compound & case & method & remark & QCC C_Q for In-115 [MHz] & EFG tensor asymmetry \\
\hline
a-InGaZnO$_{4}$ at a low density of 4.75 g/cm³ & In atom (bonded to 5 O; 3.90 Å from the defect) at an O vacancy holding one H (charge -1; as H on metal; the missing O was bonded to 1 Ga and 3 Zn; nearest metals Ga at 1.7 Å, Zn at 1.8 Å, Zn at 2.1 Å, Ga at 3.7 Å and In at 3.7 Å) & DFT (r2SCAN) & such values missed their lab check, which had only other elements; a learned potential made the glass; it may ionize in a larger cell; metals trap two of the electrons, and in HSE06 such forms are almost never as stable as charge +1 & -267 & 0.64 \\